Computed values

crystal; symmetry; case; functional; result
Hf₃TiS₄Se₄; No. 8; -; HSE06+D3; "lattice constant a 13.90 Å; lattice constant b 3.628 Å; lattice constant c 12.54 Å; density 6.065 g/cm³; mean distance to the nearest neighbour 2.525 Å; β of the conventional cell 117.1 °"
InAlAsSb; No. 31; (110) surface, 3.7 Å thick film; optB86b-vdW; electron affinity 3.76 eV